Simulation summary

* amorphous In-Zn oxide (In:Zn = 1:5), O atom (bonded to 1 In and 3 Zn at 1.96 to 2.20 Å), defect-free, quenched sample 2: LAK on r2SCAN geometries (remark: such values missed their lab check; a learned potential made the glass) ¹⁷O quadrupole coupling constant (C_Q) -1.87 MHz
* amorphous multicomponent oxide with In, Ga and Zn cations in a mole ratio of 2:2:1, O atom (bonded to 1 In, 2 Ga and 1 Zn at 1.86 to 2.18 Å), quenched structure 1, no defects: r2SCAN (remark: such values missed their lab check; a learned potential made the glass) ¹⁷O quadrupole coupling constant (C_Q) -3.32 MHz, EFG asymmetry parameter η 0.83
* InGaZnO₄ in the amorphous phase, O atom (bonded to 1 In, 1 Ga and 2 Zn; 2.96 Å from the defect) at an O vacancy holding one H (charge +1; as H on metal; the missing O was bonded to 3 In and 1 Zn; nearest metals Zn at 1.8 Å, In at 2.2 Å, In at 2.3 Å, In at 2.5 Å and Zn at 3.0 Å): LAK on r2SCAN geometries (remark: such values missed their lab check; a learned potential made the glass) ¹⁷O quadrupole coupling constant (C_Q) 3.78 MHz
* amorphous multicomponent oxide with In, Ga and Zn cations in a mole ratio of 5:1:6, O atom (bonded to 2 In and 2 Zn; 3.06 Å from the defect) at interstitial H (charge -1; as a hydroxyl; nearest metals Zn at 2.5 Å, In at 2.6 Å, In at 2.6 Å, Ga at 2.7 Å and Zn at 2.9 Å): r2SCAN (remark: such values missed their lab check; a learned potential made the glass; it may ionize in a larger cell; metals trap two of the electrons, and in HSE06 such forms are almost never as stable as charge +1) ¹⁷O quadrupole coupling constant (C_Q) 3.94 MHz, EFG asymmetry parameter η 0.19
* amorphous Ga2O3, O atom (bonded to 3 Ga; 2.65 Å from the defect) at interstitial H (charge -1; as a hydroxyl; nearest metals Ga at 2.5 Å, Ga at 2.5 Å, Ga at 2.8 Å, Ga at 3.0 Å and Ga at 3.0 Å): r2SCAN (remark: such values missed their lab check; a learned potential made the glass; metals trap two of the electrons, and in HSE06 such forms are almost never as stable as charge +1; includes a lasting rearrangement of the glass) ¹⁷O quadrupole coupling constant (C_Q) 4.59 MHz, EFG asymmetry parameter η 0.76
* amorphous multicomponent oxide with In, Ga and Zn cations in a mole ratio of 4:2:3, O atom (bonded to 3 In; 3.46 Å from the defect) at interstitial H (charge +1; as a hydroxyl; nearest metals Zn at 2.3 Å, Zn at 2.4 Å, In at 2.7 Å, In at 2.8 Å and Ga at 2.9 Å): r2SCAN (remark: such values missed their lab check; a learned potential made the glass; the structure isn't a minimum in HSE06; includes a lasting rearrangement of the glass) ¹⁷O quadrupole coupling constant (C_Q) 6.44 MHz, EFG asymmetry parameter η 0.12
* amorphous ternary oxide containing indium and zinc in a mole ratio of 2 to 1, O atom (bonded to 3 In; 3.95 Å from the defect) at interstitial H (charge -1; as H on metal; nearest metals Zn at 1.6 Å, Zn at 1.7 Å, In at 3.0 Å, Zn at 3.3 Å and In at 3.4 Å): r2SCAN (remark: such values missed their lab check; a learned potential made the glass; usually not the lowest form at this charge) ¹⁷O quadrupole coupling constant (C_Q) 3.85 MHz, EFG asymmetry parameter η 0.12
* amorphous ternary oxide containing indium and gallium in a mole ratio of 2 to 1, O atom (bonded to 3 In at 2.05 to 2.12 Å), quenched structure 2, no defects: r2SCAN (remark: such values missed their lab check; a learned potential made the glass) ¹⁷O quadrupole coupling constant (C_Q) 5.21 MHz, EFG asymmetry parameter η 0.09
* amorphous In-Ga-Zn oxide (In:Ga:Zn = 3:1:1), O atom (bonded to 3 In at 2.07 to 2.15 Å), defect-free, quenched sample 3: r2SCAN with semicore states (remark: such values missed their lab check; a learned potential made the glass) ¹⁷O quadrupole coupling constant (C_Q) 5.09 MHz
* amorphous ternary oxide containing indium and gallium in a mole ratio of 3 to 1, O atom (bonded to 2 In and 1 Ga; 2.61 Å from the defect) at interstitial H (charge -1; as H on metal; nearest metals In at 1.8 Å, In at 1.9 Å, Ga at 3.1 Å, In at 3.2 Å and In at 3.4 Å): HSE06 on r2SCAN geometries (remark: such values missed their lab check; a learned potential made the glass; usually not the lowest form at this charge; includes a lasting rearrangement of the glass) ¹⁷O quadrupole coupling constant (C_Q) 3.70 MHz
* amorphous multicomponent oxide with In, Ga and Zn cations in a mole ratio of 2:1:1, O atom (bonded to 1 In, 2 Ga and 1 Zn; 3.17 Å from the defect) at interstitial H (charge +1; as a hydroxyl; nearest metals Ga at 2.3 Å, Zn at 2.5 Å, In at 2.7 Å, Ga at 2.7 Å and Zn at 2.8 Å): LAK on r2SCAN geometries (remark: such values missed their lab check; a learned potential made the glass) ¹⁷O quadrupole coupling constant (C_Q) 2.68 MHz
* amorphous In-Ga-Zn oxide (In:Ga:Zn = 1:3:6), O atom (bonded to 2 Ga and 1 Zn; 3.00 Å from the defect) at an O vacancy (charge 0; the missing O was bonded to 1 Ga and 3 Zn; nearest metals Zn at 2.1 Å, Zn at 2.1 Å, Zn at 2.5 Å, Ga at 2.6 Å and Ga at 3.1 Å): HSE06 on r2SCAN geometries (remark: such values missed their lab check; a learned potential made the glass) ¹⁷O quadrupole coupling constant (C_Q) 5.40 MHz
* amorphous In-Ga-Zn oxide (In:Ga:Zn = 2:3:1), O atom (bonded to 3 Ga at 1.87 to 1.99 Å), defect-free, quenched sample 2: r2SCAN (remark: such values missed their lab check; a learned potential made the glass) ¹⁷O quadrupole coupling constant (C_Q) 5.60 MHz, EFG asymmetry parameter η 0.34
* amorphous multicomponent oxide with In, Ga and Zn cations in a mole ratio of 10:1:1, O atom (bonded to 3 In at 2.07 to 2.18 Å), quenched structure 1, no defects: r2SCAN with semicore states (remark: such values missed their lab check; a learned potential made the glass) ¹⁷O quadrupole coupling constant (C_Q) 5.54 MHz
* amorphous multicomponent oxide with In, Ga and Zn cations in a mole ratio of 3:2:1, O atom (bonded to 1 In, 2 Ga and 1 Zn; 2.80 Å from the defect) at an O vacancy holding one H (charge -1; as H on metal; the missing O was bonded to 2 In, 1 Ga and 1 Zn; nearest metals Ga at 2.1 Å, In at 2.1 Å, Zn at 2.4 Å, In at 2.5 Å and In at 3.6 Å): r2SCAN (remark: such values missed their lab check; a learned potential made the glass; metals trap two of the electrons, and in HSE06 such forms are almost never as stable as charge +1; includes a lasting rearrangement of the glass) ¹⁷O quadrupole coupling constant (C_Q) 3.28 MHz, EFG asymmetry parameter η 0.47
* amorphous In-Ga oxide (In:Ga = 1:1), O atom (bonded to 3 In and 1 Ga; 3.22 Å from the defect) at interstitial H (charge -1; as a hydroxyl; nearest metals Ga at 2.4 Å, Ga at 2.5 Å, In at 2.7 Å, In at 2.7 Å and Ga at 2.7 Å): r2SCAN (remark: such values missed their lab check; a learned potential made the glass; metals trap two of the electrons, and in HSE06 such forms are almost never as stable as charge +1; includes a lasting rearrangement of the glass) ¹⁷O quadrupole coupling constant (C_Q) -2.36 MHz, EFG asymmetry parameter η 0.35
* amorphous multicomponent oxide with In, Ga and Zn cations in a mole ratio of 1:2:1, O atom (bonded to 2 In and 1 Ga; 3.23 Å from the defect) at interstitial H (charge -1; as H on metal; nearest metals In at 1.8 Å, In at 2.6 Å, In at 3.2 Å, In at 3.4 Å and Ga at 3.4 Å): HSE06 on r2SCAN geometries (remark: such values missed their lab check; a learned potential made the glass; usually not the lowest form at this charge) ¹⁷O quadrupole coupling constant (C_Q) 4.28 MHz
* amorphous In2O3, O atom (bonded to 3 In at 2.09 to 2.21 Å), defect-free, quenched sample 3: r2SCAN (remark: such values missed their lab check; a learned potential made the glass) ¹⁷O quadrupole coupling constant (C_Q) 6.44 MHz, EFG asymmetry parameter η 0.36
* amorphous In-Ga-Zn oxide (In:Ga:Zn = 5:1:3), O atom (bonded to 2 In and 2 Zn; 3.10 Å from the defect) (the higher in coupling of 2 such) at an O vacancy (charge 0; the missing O was bonded to 3 In and 1 Zn; nearest metals Zn at 1.6 Å, In at 2.0 Å, In at 2.2 Å, In at 2.4 Å and In at 3.6 Å): r2SCAN (remark: such values missed their lab check; a learned potential made the glass; it may ionize in a larger cell; the sign means little, as η is near 1) ¹⁷O quadrupole coupling constant (C_Q) 2.21 MHz, EFG asymmetry parameter η 0.90
* amorphous Ga-Zn oxide (Ga:Zn = 2:1), O atom (neighbours Ga at 1.78 Å (which has 4 O), Zn at 1.91 Å (4 O), Zn at 1.93 Å (4 O); 2.27 Å from the defect) at an O vacancy holding one H (charge +1; as H on metal; the missing O was bonded to 2 Ga and 1 Zn; nearest metals Ga at 1.8 Å, Zn at 2.0 Å, Ga at 2.5 Å, Zn at 3.1 Å and Ga at 3.3 Å): r2SCAN (remark: such values missed their lab check; a learned potential made the glass) ¹⁷O quadrupole coupling constant (C_Q) 4.98 MHz, EFG asymmetry parameter η 0.52
* amorphous ternary oxide containing indium and zinc in a mole ratio of 1 to 1, O atom (bonded to 2 In and 2 Zn at 1.91 to 2.20 Å), quenched structure 1, no defects: r2SCAN (remark: such values missed their lab check; a learned potential made the glass) ¹⁷O quadrupole coupling constant (C_Q) -2.32 MHz, EFG asymmetry parameter η 0.55
* amorphous ternary oxide containing indium and zinc in a mole ratio of 5 to 1, O atom (bonded to 4 In at 2.12 to 2.27 Å), quenched structure 2, no defects: HSE06 on r2SCAN geometries (remark: such values missed their lab check; a learned potential made the glass) ¹⁷O quadrupole coupling constant (C_Q) -2.32 MHz
* amorphous ternary oxide containing gallium and zinc in a mole ratio of 1 to 2, O atom (bonded to 1 Ga and 2 Zn; 2.93 Å from the defect) at interstitial H (charge -1; as H on metal; nearest metals Zn at 1.6 Å, Zn at 1.8 Å, Zn at 2.8 Å, Zn at 3.2 Å and Ga at 3.3 Å): LAK on r2SCAN geometries (remark: such values missed their lab check; a learned potential made the glass; usually not the lowest form at this charge; includes a lasting rearrangement of the glass) ¹⁷O quadrupole coupling constant (C_Q) 4.40 MHz